Simulation summary

When C_{Al}–Ca_{Al} in alpha-alumina in R-3c, #167 (charge +1, spin 1/2, about C1 symmetry, nucleus: O with 4 Al at 1.87 to 2.04 Å, 2.74 Å from the atom with the most spin) is calculated with PBEsol on HSE06 geometries (remark: a lower, rearranged state exists), the ¹⁷O A_iso is -4.71 MHz, the axial component of the ¹⁷O hyperfine tensor, (A∥ − A_iso)/2 is -7.57 MHz, the ¹⁷O quadrupolar coupling constant C_Q is 1.35 MHz and the spin-up minus spin-down electron count in the atom's Voronoi cell is 0.045 electrons.
We ran PBEsol on HSE06 geometries on F_{O}–Si_{Hf} in ferroelectric orthorhombic hafnium oxide (charge 0, spin 1/2, on the O site with 3 Hf at a mean 2.10 Å, about C1 symmetry, nucleus: O with 3 Hf at 2.09 to 2.16 Å, 2.51 Å from the atom with the most spin) (remark: this charge is never the stable one; the electron may be partly the host's own) and found that its ¹⁷O A_iso is -33.2 MHz, its axial component of the ¹⁷O hyperfine tensor, (A∥ − A_iso)/2 is -4.59 MHz, its ¹⁷O quadrupolar coupling constant C_Q is 1.17 MHz and its spin-up minus spin-down electron count in the atom's Voronoi cell is 0.045 electrons.
When Mg_{Ga}–Zn_{Ga} in monoclinic gallium oxide (charge 0, spin 1, on the Ga site with 4 O at a mean 1.84 Å and the Ga site with 6 O at a mean 2.00 Å, about C1 symmetry, nucleus: O with 3 Ga at 1.87 to 2.00 Å, 3.97 Å from the atom with the most spin) is calculated with PBEsol on HSE06 geometries (remark: the ground state is unsure), the ¹⁷O A_iso is -16.1 MHz, the axial component of the ¹⁷O hyperfine tensor, (A∥ − A_iso)/2 is -18.9 MHz, the ¹⁷O quadrupolar coupling constant C_Q is 1.44 MHz and the spin-up minus spin-down electron count in the atom's Voronoi cell is 0.237 electrons.
We ran DD-PBE0 on HSE06 geometries on F_{O}–P_{Si} in hafnium silicate in I41/amd, #141 (charge +1, spin 1/2, about Cs symmetry, nucleus: O with 1 P at 1.54 Å and 2 Hf at 2.20 to 2.41 Å, 1.54 Å from the atom with the most spin, mean of 2 alike) (remark: this charge is never the stable one) and found that its ¹⁷O A_iso is -36.2 MHz, its axial component of the ¹⁷O hyperfine tensor, (A∥ − A_iso)/2 is -16.1 MHz, its ¹⁷O quadrupolar coupling constant C_Q is -5.34 MHz and its spin-up minus spin-down electron count in the atom's Voronoi cell is 0.088 electrons.
When In on Sn's site next to Sb on Sn's site in rutile SnO2 in P42/mnm (charge +1, spin 1/2, about Cs symmetry, nucleus: O with 2 Sn at 2.15 to 2.17 Å and 1 In at 2.28 Å, with the most spin) is calculated with HSE06, the ¹⁷O A_iso is -52.1 MHz, the axial component of the ¹⁷O hyperfine tensor, (A∥ − A_iso)/2 is -131 MHz, the ¹⁷O quadrupolar coupling constant C_Q is -13.5 MHz, the asymmetry of the EFG tensor is 0.28, the spin-up minus spin-down electron count in the atom's Voronoi cell is 0.895 electrons and the N_s↑ − N_s↓ in the atom's PAW sphere is 0.013 electrons.
We ran r²SCAN on HSE06 geometries on Hf_{Si}–N_{O} in low quartz (silica) (charge +2, spin 1/2, about C1 symmetry, nucleus: O with 1 N at 1.32 Å and 1 Si at 1.74 Å, 1.32 Å from the atom with the most spin) (remark: in a test radical the isotropic part was over 25% off the all-electron value) and found that its ¹⁷O A_iso is -47.3 MHz and its axial component of the ¹⁷O hyperfine tensor, (A∥ − A_iso)/2 is -51.6 MHz.
When Cr on La's site in hexagonal La2O3 in P-3m1 (charge -2, spin 5/2, about C1 symmetry, nucleus: O with 3 La at 2.35 to 2.36 Å and 1 Cr at 2.63 Å, 2.63 Å from the atom with the most spin) is calculated with PBEsol on HSE06 geometries (remark: this charge is never the stable one; the ground state is unsure), the ¹⁷O A_iso is -4.43 MHz, the axial component of the ¹⁷O hyperfine tensor, (A∥ − A_iso)/2 is -0.26 MHz, the ¹⁷O quadrupolar coupling constant C_Q is -1.75 MHz and the spin-up minus spin-down electron count in the atom's Voronoi cell is 0.049 electrons.
When interstitial N in InGaZnO4 in P2/m (Ga and Zn ordered in rows, charge 0, spin 1/2, about Cs symmetry, nucleus: O with 2 Ga at 1.94 to 2.00 Å and 2 Zn at 1.96 Å, 2.59 Å from the atom with the most spin) is calculated with HSE06, the ¹⁷O A_iso is 3.50 MHz, the axial component of the ¹⁷O hyperfine tensor, (A∥ − A_iso)/2 is -1.12 MHz, the ¹⁷O quadrupolar coupling constant C_Q is 1.63 MHz, the asymmetry of the EFG tensor is 0.75, the spin-up minus spin-down electron count in the atom's Voronoi cell is 0.002 electrons and the integrated p spin density inside the atomic PAW sphere is 0.002 electrons.
When the Ni_{Ti} defect in anatase (titanium dioxide) (charge +1, spin 1/2, about Cs symmetry, nucleus: O with 1 Ni at 1.88 Å and 2 Ti at 1.96 to 1.99 Å, 2.6 Å from the atom with the most spin, mean of 2 alike) is calculated with HSE06 (remark: a lower, rearranged state exists), the ¹⁷O A_iso is -8.51 MHz, the axial component of the ¹⁷O hyperfine tensor, (A∥ − A_iso)/2 is -6.18 MHz, the ¹⁷O quadrupolar coupling constant C_Q is -7.03 MHz, the asymmetry of the EFG tensor is 0.17, the spin-up minus spin-down electron count in the atom's Voronoi cell is 0.030 electrons and the N_s↑ − N_s↓ in the atom's PAW sphere is 0.001 electrons.
When Ge_{Zr}–O_{i} in monoclinic zirconia in P21/c, #14 (charge +1, spin 1/2, about C1 symmetry, nucleus: O with 1 O at 1.32 Å and 2 Zr at 2.21 to 2.84 Å, part of the defect and with the most spin) is calculated with r²SCAN on HSE06 geometries (remark: in a test radical the isotropic part was over 25% off the all-electron value), the ¹⁷O A_iso is -55.8 MHz and the axial component of the ¹⁷O hyperfine tensor, (A∥ − A_iso)/2 is -76.5 MHz.
We ran HSE06 on Al_{Mg}–Ti_{Mg} in magnesium oxide (charge +1, spin 1, about C2v symmetry, nucleus: O with 1 Al at 1.96 Å and 5 Mg at 2.10 to 2.25 Å, 4.59 Å from the atom with the most spin, mean of 2 alike) and found that its ¹⁷O A_iso is -0.41 MHz, its axial component of the ¹⁷O hyperfine tensor, (A∥ − A_iso)/2 is -0.14 MHz, its ¹⁷O quadrupolar coupling constant C_Q is -1.63 MHz, its asymmetry of the EFG tensor is 0.10 and its spin-up minus spin-down electron count in the atom's Voronoi cell is 0.001 electrons.
When the Zn_{Y} defect in C-type yttrium oxide (charge -2, spin 1/2, on the Y site with 6 O at a mean 2.28 Å, about C1 symmetry, nucleus: O with 1 Zn at 2.01 Å and 3 Y at 2.23 to 2.29 Å, 2.01 Å from the atom with the most spin) is calculated with DD-PBE0 on HSE06 geometries (remark: this charge is never the stable one), the ¹⁷O A_iso is -57.4 MHz, the axial component of the ¹⁷O hyperfine tensor, (A∥ − A_iso)/2 is -9.85 MHz, the ¹⁷O quadrupolar coupling constant C_Q is -2.14 MHz and the spin-up minus spin-down electron count in the atom's Voronoi cell is 0.071 electrons.